DFT results

compound	space group	system	functional	remark	C_Q(⁷⁵As) [MHz]	net spin within the atom's Voronoi cell [electrons]
zinc-blende GaAs	F-43m	Ga on As's site, charge +1, spin 3/2, about Td symmetry, nucleus: As with 4 Ga at 2.44 to 2.47 Å, 4.03 Å from the atom with the most spin, mean of 12 alike	r2SCAN on HSE06 geometries	the ground state is unsure	17.2	0.059